Computed values

FeCoO4, sheet, +2% in-plane biaxial strain by LDA (remark: doubtful) → spin polarisation of the electronic states near the Fermi level -10.14 %, E(ε) − E(0) 6.395 meV atom⁻¹